| Crystal | Symmetry | Method | Result |
|---|---|---|---|
| LaPt₄Cu | P6̄m2 | r2SCAN | Cu 3d PDOS per atom integrated over occupied states 9.7; Cu 3d-band center vs. EF (occupied states) -2.76 eV |
| Mg₂NiGe | P6₃/mmc | r2SCAN | Ni 3d PDOS per atom integrated over occupied states 9.0; Ni 3d-band center vs. EF (occupied states) -2.38 eV; Ge 4s PDOS per atom integrated over occupied states 1.7; Ge 4s-band center vs. EF (occupied states) -9.41 eV; Ge 4p PDOS per atom integrated over occupied states 3.9; Ge 4p-band center vs. EF (occupied states) -3.68 eV |
| Hf₂Rh₅As | Pbam | r2SCAN | Hf 5d PDOS per atom integrated over occupied states 2.8; Hf 5d-band center vs. EF (occupied states) -3.55 eV; Rh 4d PDOS per atom integrated over occupied states 8.3; Rh 4d-band center vs. EF (occupied states) -2.96 eV; As 4s PDOS per atom integrated over occupied states 1.5; As 4s-band center vs. EF (occupied states) -12.79 eV |
| CsPdPaSe₃ | P2₁/m | r2SCAN+rVV10 | Cs 5p PDOS per atom integrated over occupied states 6.0; Cs 5p-band center vs. EF (occupied states) -9.44 eV; Pd 4d PDOS per atom integrated over occupied states 9.2; Pd 4d-band center vs. EF (occupied states) -2.81 eV; Pa 6d PDOS per atom integrated over occupied states 2.8; Pa 5f PDOS per atom integrated over occupied states 1.6 |
| Gd₁₀Si₈O₃ | P6/mmm | r2SCAN | O 2p PDOS per atom integrated over occupied states 4.8; O 2p-band center vs. EF (occupied states) -5.23 eV |
| Ca₂LaGe₄ | Immm | r2SCAN | Ge 4p PDOS per atom integrated over occupied states 3.1; Ge 4p-band center vs. EF (occupied states) -2.97 eV |
| high-temperature tetragonal La₂NiO₄ | - | r2SCAN+U | O 2p PDOS per atom integrated over occupied states 4.9; oxygen 2p band centre (filled states only, valence band top at zero) -2.95 eV |
| PbHSe | P21/c | r2SCAN+rVV10 | Pb 6s PDOS per atom integrated over occupied states 1.9; lead 6s band centre (filled states only, valence band top at zero) -7.22 eV; Pb 6p PDOS per atom integrated over occupied states 1.6; H 1s PDOS per atom integrated over occupied states 1.0; hydrogen 1s band centre (filled states only, valence band top at zero) -6.31 eV; Se 4p PDOS per atom integrated over occupied states 4.6 |